First-principles data

| formula | symmetry | system | theory | distance from the N atom to its nearest neighbour, O (charge +1) [Å] | distance from the N atom to its nearest neighbour, O (charge 0) [Å] | distance from the N atom to its nearest neighbour, O (charge -1) [Å] |
|---|---|---|---|---|---|---|
| rutile GeO2 | P42/mnm | interstitial N | r²SCAN | 1.22 | 1.30 | 1.39 |